| Crystal | Symmetry | System | Theory | Remark | Result |
|---|---|---|---|---|---|
| surface reaction of adsorbed ScBr2 with adsorbed H, giving adsorbed ScBr and HBr, on the mixed Sc/Si-terminated (010) face of ScSi with axes ordered c < a < b | - | - | rev-vdW-DF2 | this method puts whole depositions too far uphill | reaction energy (each species adsorbed separately) 3.31 eV |
| monoclinic HfO2 | - | W_Hf–Vac_O pair, 3-coordinate O site, mean O–Hf bond length 2.08 Å, spin-only moments 3 μB (charge -1) and 2 μB (charge -2) | hybrid DFT (HSE06) | the spin is unsure; the host also self-traps holes; such energies were too low in their lab check | vertical emission energy if radiative (hole capture at charge -2) 3.90 eV |
| 4-layer GaSe with AbbA BccB CbbC BccB stacking | - | sites labeled bottom to top, uppercase for anions and lowercase for cations | DFT (LDA) | not checked against measurements | valence band maximum relative to the vacuum above -5.355 eV; conduction band minimum relative to the vacuum above -4.143 eV |
| C(001)-(2×1):H | - | neutral Al atom on C's site, slab model with a 1.01 nm² lateral cell | RPBE//r2SCAN+rVV10 | r2SCAN+rVV10 missed its lab check; includes a rearrangement of the surface | segregation energy from the ninth atomic layer to the top atomic layer (negative if favourable) -5.26 eV; segregation energy from the ninth atomic layer to the third atomic layer (under a dimer row) (negative if favourable) -0.67 eV |
| Mo(PhEt)2 adsorbed on Mo(321) precovered with 7.8 H per nm² | - | 1.67 nm² cell, PhEt: ethylbenzene | r2SCAN+rVV10//rev-vdW-DF2 | the same calculation in rev-vdW-DF2 missed its lab check on clean surfaces; an adsorbate's ring lies on the surface, and has nearly left its metal | adsorption energy (negative if bound) -5.50 eV; change in adsorption energy from the clean surface (positive if weaker) 0.88 eV |
| β-Ga2O3 | - | Mo_Ga defect, tetrahedral Ga site, charge +1, 2 unpaired electrons, no free-carrier scattering, 1e20 defects/cm³, 300 K, relaxation-time approximation | HSE06 (partly with r2SCAN force constants) + T-matrix and Boltzmann transport | the same calculation in r2SCAN missed its lab check on dopants that give free carriers; the defect's scattering is probably a little low; leaves out scattering by the defect's spin or reorientation | phonon frequency (below which 50% of the heat is carried) 2.4 THz; phonon mean free path (below which 50% of the heat is carried) 31 nm |
| Ge(111) with one H bonded to every outermost Ge atom | - | etch step (*Ge)GeHCl2 + H(g) → *Ge• + GeH2Cl2(g) (H• breaking the last Ge-Ge back bond), periodic surface cell, 1.25 nm² in area | rev-vdW-DF2//r2SCAN+rVV10 | not checked against measurements | reaction energy (from the separated reactants to the separated products, at the best site found) -0.96 eV |
| 4H-SiC | - | Mg_Si–Vac_Si pair, Si_k–Si_k site pair, M(q = -1) = 1 μ_B, M(q = -2) = 2 μ_B, with the q = -2 state metastable | HISS | the same atoms are lower as another defect; may be a broken-symmetry spin state; the spin is unsure; the pair isn't bound at some charges; such values missed their lab check | emission width at 0 K (electron capture at charge -1) 0.33 eV; emission width at 0 K (hole capture at charge -2) 0.45 eV |
| baddeleyite (ZrO2) | - | Al_Zr–N_O pair, charge +1, spin 1/2, on the O site with 3 Zr at a mean 2.09 Å, about C1 symmetry, nucleus: O with 3 Zr at 2.11 to 2.23 Å and 1 Al at 2.41 Å, 2.7 Å from the atom with the most spin | hybrid DFT (HSE06) | this charge is never the stable one | isotropic ¹⁷O hyperfine coupling a -6.70 MHz; axial ¹⁷O hyperfine coupling b (A∥ = a + 2b) -3.82 MHz; quadrupole coupling eQVzz/h of ¹⁷O -0.49 MHz; field-gradient asymmetry η 0.81; net spin on the atom (in its Voronoi cell) 0.021 electrons; net s spin on the atom (in its PAW sphere) 0.001 electrons |
| α-quartz GeO2 | P3121 | Nb_Ge defect, Δμi = 0 for all elements, relative to the elemental phases | rev-vdW-DF2 with HSE06 band edges | not checked against measurements | formation energy with Fermi level in mid gap -3.84 eV; most stable charge with Fermi level in mid gap 1 e |
| CoSi2 | Fm-3m | F_i defect, with one Co atom displaced off-site | r2SCAN + defect scattering theory | not checked against measurements; less reliable, as a host atom has left its site | residual resistivity in the dilute limit 28.0 μΩ cm per at.% |
| a regular Si-O bond near the interface of nitrided SiO2 on Si0.75Ge0.25(110) strained to Si | - | 0.0 Å into the amorphous SiO2 from interface 1, total charge 0, reaction: among the atoms of Si-O + H2, a step that breaks H-H and forms Si-H and O-H | RPBE | one path at one site in one model; not checked against measurements | reaction energy (final less initial state) 1.23 eV |
| hydroxylated alpha-phase Al2O3 (0001) with 15.3 × 10¹⁴ bridging OH groups per cm² | - | Si atom (in SiH; bonded to H, and to 3 O of the surface) of the adsorbed product of the step O-H* + (O)2SiHCl* → (O)3SiH* + HCl (earlier: SiHCl3 binds at O-H and loses Cl as HCl, then the grafted group loses Cl as HCl to another O-H), coverage 0.73 × 10¹⁴ cm⁻² | PBEsol ΔSCF on r2SCAN+rVV10 geometries | its lab check passed, but had no case like this; the product may have lower forms | core-level Si 2p3/2 binding energy (from the vacuum level of the adsorbate-free surface, calibrated to one measured line) 105.59 eV |
| F-43m AlAs host with carbon incorporated at 1.56% of the arsenic lattice positions (3.4×10²⁰ cm⁻³) | - | periodic dopants in the neutral charge state, lattice vectors of the r2SCAN-relaxed undoped host, spin-orbit effects omitted | DFT (r2SCAN) | not checked against measurements | shift on doping of the lowest level into which the conduction band edge splits -0.001 eV; spectral weight of the lowest level into which the conduction band edge splits 66 %; shift on doping of the second-lowest level into which the conduction band edge splits 0.055 eV; spectral weight of the second-lowest level into which the conduction band edge splits 33 % |
| amorphous In-Ga-O with In:Ga = 1:5 | - | O atom (bonded to 1 In and 2 Ga; 3.65 Å from the defect) at interstitial H (charge -1; as H on metal; nearest metals Ga at 1.5 Å, In at 2.2 Å, Ga at 2.7 Å, Ga at 3.1 Å and Ga at 3.2 Å) | DFT (r2SCAN) | such values missed their lab check; a learned potential made the glass; usually not the lowest form at this charge | quadrupole coupling C_Q of ¹⁷O 5.18 MHz; field-gradient asymmetry η 0.78 |
| gaseous SbBr3 | - | from the crystal with space group Pnma, 4 formula units per primitive cell | rev-vdW-DF2 | - | dipole moment 2.16 D; lowest harmonic wavenumber 70 cm-1; mean Sb-Br bond length 2.528 Å |